{"compound": "reaction of GeH3-OH with HF in water that breaks the Ge-O bond", "system": "1 M etchant, 3 more waters treated explicitly, associative channel", "method": "ωB97M-V/SMD//B3LYP-D4", "remark": "this method missed its lab check; no saddle was found, so a constrained structure stands in for it", "G_rel of the 3rd TS (Ge-O bond-breaking step, T = 25 °C, zero at isolated reactants) [kJ mol⁻¹]": 13.8}
{"compound": "amorphous gallium zinc oxide with an atomic Ga:Zn ratio of 1:2", "system": "O atom (bonded to 1 Ga and 3 Zn; 3.24 Å from the defect) at an O vacancy (charge 0; the missing O was bonded to 2 Ga and 2 Zn; nearest metals Ga at 1.5 Å, Zn at 1.5 Å, Ga at 1.9 Å, Zn at 2.9 Å and Ga at 3.5 Å)", "method": "HSE06 on r2SCAN geometries", "remark": "such values missed their lab check; a learned potential made the glass", "C_Q (e²qQ/h) of ¹⁷O [MHz]": 2.92}